Q: What does DFT-r2SCAN give for Sc4O5 (#87)?
A: The shear modulus is 104 GPa and the tensile modulus is 259 GPa.

Q: What does DFT-r2SCAN give for the (110) face of RuGe (#221)?
A: The γ_surf is 1.32 J/m^2.

Task: estimate the DFT-r2SCAN result for the (230) face of NiPt2Si3 (#62) (treated as non-magnetic).
Answer: γ_surf 1.47 J/m^2

Task: estimate the HSEsol result for ZnBe4O5 (#36).
Answer: calculated bandgap energy 6.69 eV

Q: What does HSEsol give for SbB3O6 (C2)?
A: The atomic volume is 10.9 Å³ per atom.

Task: estimate the DFT-r2SCAN result for CaTh4Ge5 (#87).
Answer: bulk modulus K 76 GPa

Task: estimate the DFT-r2SCAN result for SrCaMgTeO6 (#7).
Answer: density 5.15 g/cm3, signed distance to the hull of all other phases (positive above) 14 meV atom⁻¹ and atomisation energy per atom 5.03 eV/atom

Q: What does DFT-r2SCAN give for ScHfSi4 (#38)?
A: The formation energy per atom is -0.55 eV/atom.

Task: estimate the r2SCAN+rVV10 result for Rb2HgSe (#225) (remark: with spin-orbit coupling).
Answer: signed distance to the hull of all other phases (positive above) 52 meV atom⁻¹

Q: What does r2SCAN+rVV10 give for RbIr4Al3Sb (P4/nmm)?
A: The shear modulus is 38 GPa and the tensile modulus is 92 GPa.

Q: What does r2SCAN+rVV10 give for DyMoO4Br (#2)?
A: The density is 5.56 g/cm3 and the signed distance to the hull of all other phases (positive above) is -17 meV atom⁻¹.

Task: estimate the DFT-r2SCAN result for RbBa3Pt8 (#160).
Answer: formation energy per atom -0.72 eV/atom

Task: estimate the DFT-r2SCAN result for Na2BaLa2Ti4O13 (I4/mmm).
Answer: density 5.19 g/cm3, signed distance to the hull of all other phases (positive above) 7 meV atom⁻¹ and atomisation energy per atom 6.39 eV/atom

Task: estimate the DFT-r2SCAN result for Y26Ni4Co9PdSi13I25 (#146).
Answer: atomic volume 27.9 Å³ per atom

In experiments on HfAl3 (I4/mmm), the density is 6.31 g/cm³ (X-ray).
Q: What does DFT-r2SCAN give for L12 hafnium trialuminide (#221)?
A: The density is 6.43 g/cm3, the signed distance to the hull of all other phases (positive above) is 30 meV atom⁻¹, the atomisation energy per atom is 4.69 eV/atom and the DOS at the Fermi level is 0.41 per eV per atom.

Task: estimate the DFT-r2SCAN result for a neutral Va_Y center in NaY7Ag2Si6As4 (#160) (at the Y-rich extreme).
Answer: defect formation energy 4.62 eV

Q: What does r2SCAN, of the electrons alone, at long wavelengths give for SrLaScZrO6 (Pc)?
A: The birefringence δ is 0.022 and the optical refractive index is 2.101.

Q: What does DFT-r2SCAN give for Fe14GaSi (#123)?
A: The largest atom-resolved magnetic moment is 2.95 μ_B, the Js is 2.25 T, the absolute spin polarisation at the Fermi level is 37 % and the energy of the lowest non-ferromagnetic order relative to the ferromagnetic state is 49 meV per magnetic atom.

Task: estimate the DFT-r2SCAN result for the (051) face of Ti3Pt2CuInSn2 (#44) (remark: may be polar).
Answer: γ_surf 1.74 J/m^2

Task: estimate the derived from HSE06, and from the study of a defect (r2SCAN+rVV10, against HSE06's band edges, with one trapped carrier's self-interaction removed) result for a Be_Al center in AlIrI2Br4 (#15).
Answer: energy distance of the dopant acceptor level from the valence or conduction band edge, whichever is closer 0.75 eV

Q: What does DFT-r2SCAN give for Zr21Si6C6N22 (#164)?
A: The shear modulus is 165 GPa and the tensile modulus is 407 GPa.

Q: What does DFT-r2SCAN give for the (101) face of TaNi12CuZn2 (#139)?
A: The γ_surf is 2.39 J/m^2.

Q: What does r2SCAN+rVV10 give for CdGa2SiAs4 (I-42m)?
A: The formation energy per atom is -0.30 eV/atom.

Q: What does DFT-HSE06 give for Ti3HBr5 (#8)?
A: The calculated bandgap energy is 1.15 eV.